BiSbTe$_5$ (Cm) by DD-r2SCANH → theoretical minimum direct energy gap 0.718 eV